DFT results

Crystal, Symmetry, Case, Functional, Remark, Result
(0001) LaCu5Sn surface, P6_3/mmc, -, r2SCAN, "on (0001), next to Cu and La", "r2SCAN activation energy for H2 dissociation from the gas phase 0.14 eV; Ea(H2* dissociation, r2SCAN) 0.26 eV; energy of the H2 dissociation transition state with the r2SCAN functional 0.14 eV"
(111) A15 Ta3Au surface, -, -, r2SCAN, "on (111), with the saddle 0.28 eV below the gas", r2SCAN activation energy for H2 dissociation from the gas phase 0 eV
(0001) BaPb2Bi2 surface, R-3m, -, r2SCAN, "on (0001), next to Bi and Pb", r2SCAN activation energy for H2 dissociation from the gas phase 1.813 eV; energy of the H2 dissociation transition state with the r2SCAN functional 1.81 eV
(01-12) LuScO2 surface, R-3m, -, r2SCAN, "on (01−12), with the saddle 0.19 eV below the gas", r2SCAN activation energy for H2 dissociation from the gas phase 0 eV
(010) HfTi2N3 surface, Immm, -, r2SCAN, "on (010), next to N and Ti", "r2SCAN activation energy for H2 dissociation from the gas phase 0.62 eV; Ea(H2* dissociation, r2SCAN) 0.73 eV; energy of the H2 dissociation transition state with the r2SCAN functional 0.62 eV; DFT-r2SCAN energy of side-by-side H2 dissociation products 0.47 eV"
(110) chalcopyrite CdSnAs2 surface, -, -, r2SCAN, "on (110), next to As and Sn", r2SCAN activation energy for H2 dissociation from the gas phase 0.988 eV; DFT-r2SCAN energy of side-by-side H2 dissociation products -0.34 eV; energy of the H2 dissociation transition state with the r2SCAN functional 0.99 eV
(112) HfCuSiAs surface, P4/nmm, -, r2SCAN, "on (112), with the saddle 0.16 eV below the gas", r2SCAN activation energy for H2 dissociation from the gas phase 0 eV
SrMg4Ag, Cmcm, (150) surface, r2SCAN, "on (150), next to Mg and Sr", "r2SCAN activation energy for H2 dissociation from the gas phase 0.415 eV; Ea(H2* dissociation, r2SCAN) 0.49 eV; energy of the H2 dissociation transition state with the r2SCAN functional 0.42 eV; DFT-r2SCAN energy of side-by-side H2 dissociation products -0.64 eV"
(11-21) ZrCoGa surface, P-62m, -, r2SCAN, "on the ZrCo side of (11−21), with the saddle 0.25 eV below the gas", r2SCAN activation energy for H2 dissociation from the gas phase 0 eV
Nd2AlGe2As4, C2/m, (001) surface, r2SCAN, "on (001), nearest to As", r2SCAN activation energy for H2 dissociation from the gas phase 1.281 eV; energy of the H2 dissociation transition state with the r2SCAN functional 1.28 eV
CdZn3S4, I-42m, (102) surface, r2SCAN, "on (102), next to S and Zn", "r2SCAN activation energy for H2 dissociation from the gas phase 1.068 eV; Ea(H2* dissociation, r2SCAN) 1.15 eV; energy of the H2 dissociation transition state with the r2SCAN functional 1.07 eV; DFT-r2SCAN energy of side-by-side H2 dissociation products 0.85 eV"
(110) NbSe4 surface, P4/mcc, -, r2SCAN, "on (110), next to Se", r2SCAN activation energy for H2 dissociation from the gas phase 0.895 eV; DFT-r2SCAN energy of side-by-side H2 dissociation products 0.25 eV; energy of the H2 dissociation transition state with the r2SCAN functional 0.89 eV
Zr5Sb3N, P63/mcm, (10-10) surface, r2SCAN, "on (10−10), with the saddle 0.13 eV below the gas", r2SCAN activation energy for H2 dissociation from the gas phase 0 eV
(130) Hf3ZnN surface, Cmcm, -, r2SCAN, "on (130), with the saddle 0.31 eV below the gas", r2SCAN activation energy for H2 dissociation from the gas phase 0 eV
(110) Sc11Co4In9 surface, Cmmm, -, "the study of a molecule's splitting in DFT (r²SCAN, on a path from the gas that only a learned potential relaxed)", on (110), r2SCAN activation energy for H2 dissociation from the gas phase 0 eV
(130) Y6SnS4 surface, Cmcm, -, r2SCAN, "on (130), with the saddle 0.13 eV below the gas", r2SCAN activation energy for H2 dissociation from the gas phase 0 eV
(10-10) InZr3N2 surface, P6_3/mmc, -, r2SCAN, "on (10−10), with the saddle 0.07 eV below the gas", r2SCAN activation energy for H2 dissociation from the gas phase 0 eV
(010) HfMoSb4 surface, Cm, -, "the study of a molecule's splitting in DFT (r²SCAN, on a path from the gas that only a learned potential relaxed)", on (010), r2SCAN activation energy for H2 dissociation from the gas phase 0 eV
(102) chalcopyrite AgInSe2 surface, -, -, r2SCAN, "on (102), next to In and Se", "r2SCAN activation energy for H2 dissociation from the gas phase 0.627 eV; Ea(H2* dissociation, r2SCAN) 0.68 eV; energy of the H2 dissociation transition state with the r2SCAN functional 0.63 eV; DFT-r2SCAN energy of side-by-side H2 dissociation products -0.01 eV"
(130) Zr3GeN surface, Cmcm, -, r2SCAN, "on (130), with the saddle 0.33 eV below the gas", r2SCAN activation energy for H2 dissociation from the gas phase 0 eV
Ni2AlO4, Fd-3m, (310) surface, "the study of a molecule's splitting in DFT (r²SCAN, on a path from the gas that only a learned potential relaxed)", on (310), r2SCAN activation energy for H2 dissociation from the gas phase 0 eV
Hg3CdS4, I-42m, (102) surface, r2SCAN, "on (102), next to Cd and S", "r2SCAN activation energy for H2 dissociation from the gas phase 0.947 eV; Ea(H2* dissociation, r2SCAN) 1.01 eV; energy of the H2 dissociation transition state with the r2SCAN functional 0.95 eV; DFT-r2SCAN energy of side-by-side H2 dissociation products 0.61 eV"
(0001) DyZnPO surface, R-3m, -, r2SCAN, "on (0001), next to P and Zn", r2SCAN activation energy for H2 dissociation from the gas phase 1.187 eV; DFT-r2SCAN energy of side-by-side H2 dissociation products 0.96 eV; energy of the H2 dissociation transition state with the r2SCAN functional 1.19 eV
(10-10) Zr5Pb3Te surface, P6_3/mcm, -, r2SCAN, "on the Zr side of (10−10), with the saddle 0.49 eV below the gas", r2SCAN activation energy for H2 dissociation from the gas phase 0 eV
(010) Nb2Te2S surface, P2_1/m, -, r2SCAN, "on (010), with the saddle 0.04 eV below the gas", r2SCAN activation energy for H2 dissociation from the gas phase 0 eV
Ti4ON, I41md, (101) surface, r2SCAN, "on the Ti3O side of (101), with the saddle 0.25 eV below the gas", r2SCAN activation energy for H2 dissociation from the gas phase 0 eV
(11-21) TbMgGa surface, P-62m, -, "the study of a molecule's splitting in DFT (r²SCAN, on a path from the gas that only a learned potential relaxed)", on the TbGa side of (11−21), r2SCAN activation energy for H2 dissociation from the gas phase 0 eV
HfZr, P-6m2, (10-11) surface, "the study of a molecule's splitting in DFT (r²SCAN, on a path from the gas that only a learned potential relaxed)", on the Zr side of (10−11), r2SCAN activation energy for H2 dissociation from the gas phase 0 eV